Simulation summary

silver at a Σ7 (321)[1̄11] symmetrical tilt grain boundary in body-centered cubic molybdenum, on Mo sites, solute coverage 2.69 atoms/nm² by DFT-r2SCAN (remark: the solute changed the boundary's structure) => minimum Ag-Mo internuclear distance 2.76 Å, QTAIM (Bader) atomic charge of the Ag solute -0.50 e, solute-induced expansion normal to the boundary (relative to the clean boundary) 0.04 Å